Simulation summary

| formula | system | method | distance from the Na atom to its nearest neighbour, O (charge +1) [Å] |
|---|---|---|---|
| macedonite (PbTiO3) | Na interstitial defect (Na_i) | HSE06 | 2.20 |